{"formula": "Al₂GaAs₃", "case": "thin film exposing the (010) face, thickness ≈ 12 Å, indexed as {110} in the underlying cubic cell, Sb substituted for the outermost As", "xc": "PW91", "ionization energy [eV]": 4.63}
{"formula": "Sb₆SeTe₈", "sg": "P1, no. 1", "case": "neutral missing tellurium atom (site 5 of 8), 30 atoms/cell", "xc": "PBEsol+D3(BJ)", "calculated energy separation between the highest filled and lowest empty states [eV]": 0.119}